Calculations on rhombohedral Sn2Cu in R-3m (fixed AuSn2 cell) with DFT (PBEsol) yield a phonon-limited resistivity at 300 K of 15 μΩ cm.
With PET-OMat-S (machine-learned potential), we obtain for monoclinic PbCs2Br4 in C2/m an energy of formation of -1.6 eV/atom.